rev-vdW-DF2//r²SCAN+rVV10 run on a-Si3N4 with 4.3 NH2/nm² and 4.3 NH/nm², reaction [C2H3O2]* + Hf(OtBu)4 → OtBu* + [C2H3O2]Hf(OtBu)3 (Hf(OtBu)4 = tetrakis(tert-butoxo)hafnium) at a full inhibitor layer of acetic acid (bound by AcOH + NH2* → C2H3O2* + NH3; 4.3 per nm²), less one molecule per cell,, lateral cell area: 1.16 nm² (remark: not checked against measurements; an unconfirmed saddle; its edge-sharing tetrahedra may be unusually reactive; one patch of a glass that a learned potential made; the slab has a lower form) finished: ΔE_TS (vs. separated reactants) = 2.20 eV
optB88-vdW//r²SCAN+rVV10 run on a-Al2O3 (7.2 OH/nm²), reaction [C2H5S2]* + MoO2Cl2 → Cl* + [C2H5S2]MoO2Cl at a full inhibitor layer of 1,2-ethanedithiol (bound by ethanedithiol + OH* → C2H5S2* + H2O; 2.7 per nm²), less one molecule per cell,, lateral cell area: 1.11 nm² (remark: not checked against measurements; one patch of a glass that a learned potential made; the slab has a lower form) finished: ΔE_TS (vs. separated reactants) = -0.78 eV, activation energy E_a referenced to the adsorbed state = 0.73 eV, ΔE_rxn (separated reactants → adsorbed products) = -1.38 eV, overall reaction energy, separated reactants to separated products = -0.15 eV
rev-vdW-DF2 on r²SCAN+rVV10 geometries run on ordinary-density a-SiO2 constructed with a bond-switching algorithm, reaction Si-O + NH3 → Si-NH2 + H-O of one molecule with one Si-O bond, one site chosen for a low-lying TS, d(Si–O) = 1.63 Å, ∠Si–O–Si = 133°, 4 O on the attacked Si, 2 Si on the leaving O (remark: barely checked against measurements; the glass is a bond-switching model; probably about 0.2 eV too low, to judge by coupled cluster on molecules) finished: transition state energy E_TS (referenced to the free gas and pristine glass) = 0.61 eV
rev-vdW-DF2//r²SCAN+rVV10 run on bare W(110) surface, reaction AlMe3 → AlMe2* + Me* (AlMe3 = trimethylaluminium) at a full inhibitor layer of acetic acid (bound by AcOH → C2H3O2* + ½ H2; 7.4 per nm²), lateral cell area: 1.48 nm² (remark: not checked against measurements; from a constrained structure, not a true saddle) finished: ΔE_TS (vs. separated reactants) = 4.83 eV, activation energy E_a referenced to the adsorbed state = 5.90 eV
HSE06-D3(BJ)//r²SCAN+rVV10 run on a-HfO2 (6.7 OH/nm²), reaction O-H* + HfCl4 → O-HfCl3* + HCl at a full inhibitor layer of (dimethylamino)trimethylsilane (bound by SiMe3(NMe2) + H* → SiC3H9* + C2H7N; 2.5 per nm²), lateral cell area: 1.19 nm² (remark: not checked against measurements; one patch of a glass that a learned potential made) finished: ΔE_TS (vs. separated reactants) = -0.48 eV, activation energy E_a referenced to the adsorbed state = 1.03 eV, inhibitor-induced shift in transition-state energy (inhibited minus uninhibited surface, each at its best site) = 1.29 eV, ΔE_rxn (separated reactants → adsorbed products) = -0.75 eV, overall reaction energy, separated reactants to separated products = -0.58 eV
rev-vdW-DF2 on r²SCAN+rVV10 geometries run on Si52N56H16 supercell representing Si-rich amorphous SiN:H with 13 at% H, reaction Si-N + H2O → Si-OH + H-N of one molecule with one Si-N bond, at one 1.81 Å bond picked for a low product, with the attacked Si bonded to 1 H, 2 N and 1 Si, and the leaving N to 3 Si at angles of 107° and 133° to the bond (remark: barely checked against measurements; the glass is a bond-switching model; probably about 0.2 eV too low, to judge by coupled cluster on molecules; includes a lasting rearrangement of the glass) finished: transition state energy E_TS (referenced to the free gas and pristine glass) = 0.73 eV
rev-vdW-DF2//r²SCAN+rVV10 run on bare Ru(0001) surface, reaction [C5H5N]* + Ru(tmm)(CO)3 → [C5H5N]Ru(tmm)(CO)2* + CO (Ru(tmm)(CO)3 = tricarbonyl(trimethylenemethane)ruthenium) at a full inhibitor layer of pyridine (bound by pyridine → pyridine*; 2.5 per nm²), lateral cell area: 1.57 nm² (remark: not checked against measurements; an unconfirmed saddle) finished: ΔE_TS (vs. separated reactants) = 1.24 eV, activation energy E_a referenced to the adsorbed state = 1.78 eV
optB88-vdW//r²SCAN+rVV10 run on pristine (100) surface of TiN, reaction Mo(PhEt)2 → Mo(PhEt)* + PhEt* (Mo(PhEt)2 = bis(ethylbenzene)molybdenum) at a full inhibitor layer of butylphosphonic acid (bound by BuPO3H2 → PC4H10O3* + ½ H2; 5.6 per nm²), less one molecule per cell,, lateral cell area: 1.78 nm² (remark: not checked against measurements; a structure isn't fully relaxed; a surface atom is drawn up, over an unknown barrier; its electronic state is in doubt; the top may be a constrained point on the way into the layer) finished: ΔE_TS (vs. separated reactants) = 7.54 eV, inhibitor-induced shift in transition-state energy (inhibited minus uninhibited surface, each at its best site) = 7.70 eV